First-principles data

Crystal & System & Method & Remark & Intrinsic E$_{c}$ from the steepest slope of the path (forward) [MV/cm] & Ideal coercive field from the steepest point of the switching energy profile, backward [MV/cm] \\
\hline
polar o-phase of ZrO$_{2}$ (Pca2₁) & (111) film at +1% in-plane biaxial strain, single-domain switching, polar and nonpolar (spacer) layers trading places & LDA & the same calculation in r2SCAN+rVV10 missed its lab check; real films switch at far lower fields & 10.5 & 10.5 \\
polar orthorhombic (Pca21) Hf0.5Zr0.5O2 with Ti on 6.25% of the cation sites & (001) film at -2% biaxial strain, one quasi-random Hf15Zr15Ti2O64 cell, uniform polarization reversal with the polar and spacer layers swapping roles & r²SCAN+rVV10 & this method missed its lab check; real films switch at far lower fields & 16.0 & 16.1 \\
Mg-Hf co-doped wurtzite Al$_{0.67}$Sc$_{0.33}$N with 8.33% Mg and 8.33% Hf on the cation sites & stress-free, one Al$_{24}$Sc$_{16}$Hf$_{4}$Mg$_{4}$N$_{48}$ SQS, homogeneous ferroelectric reversal along the path through the layered-hexagonal nonpolar reference & r²SCAN+rVV10 & this method missed its lab check; real films switch at far lower fields & 5.3 & 3.4 \\
wurtzite Al0.83Sc0.17N with Gd on 8.33% of the cation sites & stress-free, one quasi-random Al36Sc8Gd4N48 cell, uniform polarization reversal through the layered hexagonal structure & PBEsol & the same calculation in r2SCAN+rVV10 missed its lab check; real films switch at far lower fields & 17.0 & 17.1 \\
Ca-substituted polar orthorhombic ZrO$_{2}$ with Ca on 6.25% of cation sites and 3.12% of the O sites vacant to compensate it & stress-free, single Zr$_{30}$Ca$_{2}$O$_{62}$ special quasirandom structure, collective polarization reversal through the Pbcm intermediate with oxygen crossing the cation planes & r²SCAN+rVV10 & this method missed its lab check; the polar phase is strongly distorted; real films switch at far lower fields & 14.3 & 19.2 \\
Cd-substituted polar orthorhombic HfO$_{2}$ with Cd on 6.25% of cation sites and 3.12% of the O sites vacant to compensate it & stress-free, single Hf$_{30}$Cd$_{2}$O$_{62}$ special quasirandom structure, collective polarization reversal through the Pbcm intermediate with oxygen crossing the cation planes & r2SCAN & the same calculation in r2SCAN+rVV10 missed its lab check; real films switch at far lower fields & 19.6 & 19.6 \\
wurtzite-type Al$_{0.67}$Sc$_{0.33}$N substituted with zinc on 12.5% of the cation sites and compensating nitrogen vacancies on 4.17% of the nitrogen sites & stress-free, one Al$_{26}$Sc$_{16}$Zn$_{6}$N$_{46}$ SQS, homogeneous ferroelectric reversal along the path through the layered-hexagonal nonpolar reference & LDA & the same calculation in r2SCAN+rVV10 missed its lab check; real films switch at far lower fields & 8.8 & 3.7 \\
Y-substituted polar orthorhombic Hf$_{0.5}$Zr$_{0.5}$O$_{2}$ with Y on 6.25% of cation sites and 1.56% of the O sites vacant to compensate it & +3% biaxially strained (111) film, disorder represented by a single Hf$_{15}$Zr$_{15}$Y$_{2}$O$_{63}$ SQS, concerted polarization flip via Pbcm as the oxygens pass between cations from one side of their plane to the other & LDA & the same calculation in r2SCAN+rVV10 missed its lab check; real films switch at far lower fields & 20.9 & 19.2 \\